Simulation summary

Q: What does r2SCAN meta-GGA give for a barium vanadium sulfide(110) slab (C222₁, No. 20) (d_slab = 22.9 Å)?
A: The calculated energy band gap is 0.42 eV.

Task: estimate the HSE06 hybrid DFT result for NiFeMn₂ (I-4m2, No. 119).
Answer: calculated energy band gap 0.00 eV

Q: What does r2SCAN meta-GGA give for InGa4Al3As8 (Pm)?
A: The cell length a is 7.010 Å, the unit-cell edge length b is 4.047 Å and the lattice parameter c is 13.44 Å.

Q: What does r2SCAN meta-GGA give for Al₂Ga₃AsP₃Sb (C2, No. 5)?
A: The average electron effective mass is 0.21 m_e.

Task: estimate the MEAM (force field) result for a Pt₅Fe(10-10) slab (P-62m, No. 189) (d_slab = 4.1 Å).
Answer: surface energy per unit area 2.42 J m-2

Task: estimate the r2SCAN meta-GGA result for gallium-site aluminum (Al_Ga) in GaAg₄Au (Amm2, No. 38) (sublattice concentration 1/6).
Answer: substitution energy E_sub -0.15 eV

Q: What does DFT (PBEsol) give for ruthenium-site palladium (Pd_Ru) in Ru₂SrGeP (I4mm, No. 107) (sublattice concentration 1/10)?
A: The substitution energy E_sub is -0.40 eV.

Q: What does HSE06 hybrid DFT give for selenium-site sulfur (S_Se) (next to 3 As) in Sn₂As₂Se₅ (P-3m1, No. 164) (sublattice concentration 1/20)?
A: The calculated HOMO-LUMO gap is 0.360 eV.

Task: estimate the HSE06 hybrid DFT result for CsRb2Au3As2 (R-3m).
Answer: single-crystal elastic constant C44 9.85 GPa, ν (Hill average) 0.307, longitudinal sound velocity vl (polycrystalline) 2.091 km s⁻¹, vt (polycrystal) 1.103 km s⁻¹ and elastic-constant Debye temperature TD 115.9 K

Q: What does DFT (PBEsol) give for Au₃YCa₂ (Cmmm, No. 65)?
A: The DOS near EF (about ±0.4 eV) is 0.588 states/eV per atom.

Q: What does r2SCAN+SOC give for NbIr3 (P63/mmc)?
A: The DOS near EF (about ±0.2 eV) is 0.366 states/eV per atom.

Q: What does PET-OMAD-S (machine-learned potential) give for IrSr₆Ba₈ (R-3, No. 148)?
A: The bulk modulus is 10 GPa.

Task: estimate the BEEF-vdW result for an AlNiIrZr(110) slab (F-43m, No. 216) (d_slab = 6.6 Å).
Answer: work function φ 4.24 eV

Task: estimate the HSE06 hybrid DFT result for an Al₂Pd₈Sb(110) slab (C2/m, No. 12) (d_slab = 11.6 Å).
Answer: calculated energy band gap 0.00 eV

Task: estimate the r2SCAN meta-GGA result for Zn₂Ca₂SiGe (P-6m2, No. 187).
Answer: cell length a 4.227 Å, lattice parameter c 8.271 Å, ρ_calc 4.044 g/cm³, mean nearest-neighbor separation 2.691 Å and shortest interatomic distance d_min 2.440 Å

Q: What does DFT (PBEsol) give for a neutral vanadium-on-copper antisite defect (2-fold site) in vesignieite BaH₂Cu₃V₂O₁₀ (C2/m, No. 12) (36-atom supercell) (remark: not the ground state; doubtful: the moment doesn't fit the electron count, so bands are partly filled on this k-mesh)?
A: The DOS near EF (about ±0.4 eV) is 0.304 states/eV per atom, the spin polarization near EF is -10.88 %, the net μ_spin per cell is 4.527 μB and the maximum local spin moment is 0.997 μB.